Computed values

We ran transition-state theory on ωB97M-V//r²SCAN+rVV10 on the reaction H2(g) + F* → H* + HF(g) (exchange with a surface group; the two bonds swap partners) at a surface Si atom on F-passivated Si(001)-(2×1) (in-plane supercell area 2.36 nm²) (remark: not checked against measurements) and found that its log10 of the rate of crossing the barrier in s⁻¹ (from the gas at 1 Torr, per free site, 400 °C) is -11.8, its log10 of the rate of crossing the barrier in s⁻¹ (from the gas at 1 Torr, per free site, 600 °C) is -8.1, its log10 of the rate of crossing the barrier in s⁻¹ (from the gas at 1 Torr, per free site, 800 °C) is -5.8 and its log10 of the rate of crossing the barrier in s⁻¹ (from the gas at 1 Torr, per free site, 1000 °C) is -4.2.

When the reaction AsH3(g) → AsH2* + H* (dissociative adsorption; AsH2 goes to the Ga atom and H to the As atom) at two top atoms that surface each other across a trough (bare Ga and bare As) on GaAs(110) surface without adsorbates (in-plane supercell area 1.35 nm²) is calculated with transition-state theory on r²SCAN+rVV10 (remark: this method missed its lab check on barriers), the log10 of the rate of crossing the barrier in s⁻¹ (from the gas at 1 Torr, per free site, 400 °C) is 3.8, the log10 of the rate of crossing the barrier in s⁻¹ (from the gas at 1 Torr, per free site, 550 °C) is 3.6, the log10 of the rate of crossing the barrier in s⁻¹ (from the gas at 1 Torr, per free site, 700 °C) is 3.5, the log10 of the rate constant of crossing the barrier in s⁻¹ (from the adsorbed state, 400 °C) is 9.6, the log10 of the rate constant of crossing the barrier in s⁻¹ (from the adsorbed state, 550 °C) is 10.1 and the log10 of the rate constant of crossing the barrier in s⁻¹ (from the adsorbed state, 700 °C) is 10.4.

When the reaction O-H* + SiH4 → O-SiH3* + H2 (first ligand exchange) on hydroxylated α-Al2O3 substrate, (0001) face, bridging OH site density 15.3 nm⁻² (in-plane supercell area 1.37 nm²) is calculated with transition-state theory on rev-vdW-DF2//r²SCAN+rVV10 (remark: r2SCAN+rVV10 missed its lab check on barriers), the log10 of the rate of crossing the barrier in s⁻¹ (from the gas at 1 Torr, per free site, 100 °C) is -13.5, the log10 of the rate of crossing the barrier in s⁻¹ (from the gas at 1 Torr, per free site, 200 °C) is -10.2, the log10 of the rate of crossing the barrier in s⁻¹ (from the gas at 1 Torr, per free site, 300 °C) is -8.1, the log10 of the rate of crossing the barrier in s⁻¹ (from the gas at 1 Torr, per free site, 400 °C) is -6.5, the log10 of the rate constant of crossing the barrier in s⁻¹ (from the adsorbed state, 100 °C) is -7.0 and the log10 of the rate constant of crossing the barrier in s⁻¹ (from the adsorbed state, 200 °C) is -3.1.

When the reaction SiHCl(g) + H* → SiH2Cl* (insertion in a surface bond) at a surface Si atom at a step's edge on H-covered 4H-SiC(000-1) surface with steps one bilayer high (in-plane supercell area 2.62 nm²) is calculated with transition-state theory on ωB97M-V//r²SCAN+rVV10 (remark: not checked against measurements), the log10 of the rate of crossing the barrier in s⁻¹ (from the gas at 1 Torr, per free site, 1100 °C) is 2.2, the log10 of the rate of crossing the barrier in s⁻¹ (from the gas at 1 Torr, per free site, 1350 °C) is 2.3, the log10 of the rate of crossing the barrier in s⁻¹ (from the gas at 1 Torr, per free site, 1600 °C) is 2.3, the log10 of the rate constant of crossing the barrier in s⁻¹ (from the adsorbed state, 1100 °C) is 10.2, the log10 of the rate constant of crossing the barrier in s⁻¹ (from the adsorbed state, 1350 °C) is 10.5 and the log10 of the rate constant of crossing the barrier in s⁻¹ (from the adsorbed state, 1600 °C) is 10.7.

When the etch step (*O)3SiF + CF2(g) → (*O)2SiF-CF2-*O (CF2 inserting into the Si-O back bond) on α-cristobalite SiO2(101) with 4.9 F per nm² (1.63 nm² cell) is calculated with transition-state theory on HSE06-D3(BJ)//r²SCAN+rVV10 with a CCSD(T) cluster correction (remark: r2SCAN+rVV10 missed its lab check on barriers), the log10 of the rate of crossing the barrier in s⁻¹ (from the gas at 1 Torr, per free site, 25 °C) is -12.4, the log10 of the rate of crossing the barrier in s⁻¹ (from the gas at 1 Torr, per free site, 250 °C) is -6.7, the log10 of the rate of crossing the barrier in s⁻¹ (from the gas at 1 Torr, per free site, 600 °C) is -3.4, the log10 of the rate constant of crossing the barrier in s⁻¹ (from the adsorbed state, 25 °C) is -5.0 and the log10 of the rate constant of crossing the barrier in s⁻¹ (from the adsorbed state, 250 °C) is 1.6.

We ran transition-state theory on rev-vdW-DF2//r²SCAN+rVV10 on the etch step NF3(g) → F (on 1 Ti) + NF2 (on 1 Ti) (NF3 breaking its N-F bond) on bare TiC(100) (1.21 nm² cell) (remark: not checked against measurements; a structure isn't fully relaxed; the path was followed in a higher electronic state) and found that its log10 of the rate of crossing the barrier in s⁻¹ (from the gas at 1 Torr, per free site, 250 °C) is 4.1, its log10 of the rate of crossing the barrier in s⁻¹ (from the gas at 1 Torr, per free site, 600 °C) is 3.8 and its log10 of the rate constant of crossing the barrier in s⁻¹ (from the adsorbed state, 25 °C) is 11.6.

We ran transition-state theory on HSE06-D3(BJ)//r²SCAN+rVV10 on the reaction SiH2Cl2(g) → SiHCl2* + H* (dissociative adsorption) at the two atoms of one dimer (bare Si and bare Si) on clean Si0.5Ge0.5(001)-(2×1), coherently strained to the Si lattice constant (−2.0%) (in-plane supercell area 2.36 nm²) (remark: r2SCAN+rVV10 missed its lab check on barriers; one random arrangement of the alloy) and found that its log10 of the rate of crossing the barrier in s⁻¹ (from the gas at 1 Torr, per free site, 400 °C) is 3.3, its log10 of the rate of crossing the barrier in s⁻¹ (from the gas at 1 Torr, per free site, 600 °C) is 2.9, its log10 of the rate of crossing the barrier in s⁻¹ (from the gas at 1 Torr, per free site, 800 °C) is 2.7, its log10 of the rate of crossing the barrier in s⁻¹ (from the gas at 1 Torr, per free site, 1000 °C) is 2.5, its log10 of the rate constant of crossing the barrier in s⁻¹ (from the adsorbed state, 400 °C) is 9.8 and its log10 of the rate constant of crossing the barrier in s⁻¹ (from the adsorbed state, 600 °C) is 10.2.

When the etch step CF3I(g) → CF3 (on 1 Hf and 1 O) + I (on 1 Hf) (CF3I breaking its C-I bond) on clean amorphous HfO2 surface (1.19 nm² slab cell) is calculated with transition-state theory on r²SCAN+rVV10 (remark: not checked against measurements; one patch of a glass that a learned potential made), the log10 of the rate of crossing the barrier in s⁻¹ (from the gas at 1 Torr, per free site, 250 °C) is -7.2, the log10 of the rate of crossing the barrier in s⁻¹ (from the gas at 1 Torr, per free site, 600 °C) is -3.6, the log10 of the rate constant of crossing the barrier in s⁻¹ (from the adsorbed state, 25 °C) is -17.0, the log10 of the rate constant of crossing the barrier in s⁻¹ (from the adsorbed state, 250 °C) is -4.4 and the log10 of the rate constant of crossing the barrier in s⁻¹ (from the adsorbed state, 600 °C) is 2.4.